DFT results

1. TlCdFBr2 (space group P21/m): rVV10 lowest Γ-point phonon frequency excluding acoustic modes (imaginary reported as negative) 34.51 cm⁻¹